Simulation summary

HfZr<sub>7</sub>C<sub>5</sub>N<sub>3</sub> (Cm)
functional: r2SCAN meta-GGA
enthalpy of formation: -1.48 eV atom⁻¹

HgZnTe<sub>2</sub> (R3m)
functional: DFT-LDA
remark: doubtful: it includes the strain energy of another functional's geometry
enthalpy of formation: -0.22 eV atom⁻¹